lanthanum yttrium oxide (La7YO12) [Pm] ((001) in-plane biaxial strain of +1.6%) was studied in GGA-PBEsol, where its energy relative to the unstrained cell equals 4.731 meV/atom and its mean in-plane stress, positive in tension equals 3.203 GPa.

hafnium zirconium titanium oxide (HfZrTi2O8) [Cm] ((001) in-plane biaxial strain of -1.6%) was studied in SevenNet-l3i5 (machine-learned potential), where its energy relative to the unstrained cell equals 3.877 meV/atom and its mean in-plane stress, positive in tension equals -2.917 GPa.

cobalt platinum nickel silicide (CoPt2Ni3Si6) [P4mm] (ε = +1% along [110], all other strain components zero) was studied in MACE-MPA-0 (machine-learned potential), where its energy relative to the unstrained cell equals 1.104 meV/atom and its uniaxial stress, positive in tension equals 2.770 GPa.

Within PET-OMAD-S (machine-learned potential), silicon carbide (SiC) [P3m1] (-1% [1-100] uniaxial strain) is found to have an energy relative to the unstrained cell of 1.402 meV/atom and a uniaxial stress, positive in tension of -4.389 GPa.

zirconium hafnium palladium silicide (Zr2HfPdSi4) [Pm] (+3.6% [100] uniaxial strain) was studied in MACE-MPA-0 (machine-learned potential), where its energy relative to the unstrained cell equals 7.998 meV/atom and its uniaxial stress, positive in tension equals 3.777 GPa.

Within PET-OMat-S (machine-learned potential), the Ca-Au-In compound CaAu4In2 [I4/mmm] ((100) in-plane biaxial strain of -2%) is found to have an energy relative to the unstrained cell of 4.959 meV/atom and a mean in-plane stress, positive in tension of -2.070 GPa.

the Mo-Ru-Co compound MoRu6Co [Cmm2] (-0.8% [010] uniaxial strain) was studied in MACE-MPA-0 (machine-learned potential), where its energy relative to the unstrained cell equals 1.381 meV/atom and its uniaxial stress, positive in tension equals -4.013 GPa.

the Y-Ag-Zn-Ga compound Y4Ag2ZnGa [R-3m] (+3.38% shear deformation between [1-100] and [11-20]) was studied in SevenNet-0 (machine-learned potential), where its energy relative to the unstrained cell equals 1.338 meV/atom and its shear stress equals 0.535 GPa.

indium aluminum antimonide (In4Al3Sb7) [R3m] ((0001) in-plane biaxial strain of +3%) was studied in r²SCAN, where its energy relative to the unstrained cell equals 17.97 meV/atom and its mean in-plane stress, positive in tension equals 2.801 GPa.

Ta4V6GeSi [P-3m1] ((0001) in-plane biaxial strain of +1%) was studied in PET-OMAD-S (machine-learned potential), where its energy relative to the unstrained cell equals 2.517 meV/atom and its mean in-plane stress, positive in tension equals 2.716 GPa.

rock-salt BaO [Fm-3m] (+1.5% shear strain between [001] and [110]) was studied in r²SCAN, where its energy relative to the unstrained cell equals 0.523 meV/atom and its shear stress equals 0.518 GPa.

Within PET-OMat-S (machine-learned potential), NaLaNiCuAs2 [P-6m2] ((0001) in-plane biaxial strain of -1.6%) is found to have an energy relative to the unstrained cell of 6.183 meV/atom and a mean in-plane stress, positive in tension of -3.094 GPa.

Within SevenNet-0 (machine-learned potential), CSi5 [R32] (-0.5% biaxial strain in the (0001) plane) is found to have an energy relative to the unstrained cell of 0.453 meV/atom and a mean in-plane stress, positive in tension of -0.885 GPa.

Within PET-OMat-S (machine-learned potential), the Ta-Ru-Co compound Ta2Ru5Co [P4/mmm] ((100) in-plane biaxial strain of +1.5%) is found to have an energy relative to the unstrained cell of 5.881 meV/atom and a mean in-plane stress, positive in tension of 4.277 GPa.

Ga3Al3P4N2 [P3m1] (-2.4% biaxial strain in the (11-20) plane) was studied in r2SCAN+D4, where its energy relative to the unstrained cell equals 15.00 meV/atom and its mean in-plane stress, positive in tension equals -6.125 GPa.

Al5GaP5As [Pmm2] (+2.25% shear strain between [001] and [010]) was studied in GFN1-xTB (tight binding), where its energy relative to the unstrained cell equals 1.579 meV/atom and its shear stress equals 1.045 GPa.